Compound	System	Functional	Remark	E_slab+ads − E_slab − E_ads,free [eV]
SiMe3(NEt2) adsorbed on amorphous SiO2 with 4.1 F per nm²	coverage 0.69 per nm², intact	r²SCAN+rVV10	not checked against measurements; one small patch, and a learned potential made the glass; the surface is metastable, as it has a lower form	-0.65